According to r²SCAN+rVV10 on rev-vdW-DF2 geometries, an ordered monolayer of the carboxylic acid C13H10O2 (R-COOH → RCOO* + ½ H2, R = biphenyl-4-yl) on pristine Cu(111) (remark: not checked against measurements; a small difference, which magnifies errors) has a grafting energy per additional molecule between grafting densities of 3.64 and 4.55 nm⁻² (negative = favourable) of -1.8 eV and a grafting energy per additional molecule between grafting densities of 4.55 and 5.21 nm⁻² (negative = favourable) of -0.8 eV. At the r²SCAN+rVV10 on rev-vdW-DF2 geometries level, an ordered monolayer of the alkyne C20H38 (R-C≡CH → RCC* + ½ H2, R = octadecyl) on bare Mo(110) (remark: not checked against measurements; a small difference, which magnifies errors) shows a grafting energy per additional molecule between grafting densities of 3.58 and 4.09 nm⁻² (negative = favourable) of -4.1 eV and a grafting energy per additional molecule between grafting densities of 4.09 and 4.77 nm⁻² (negative = favourable) of -5.4 eV.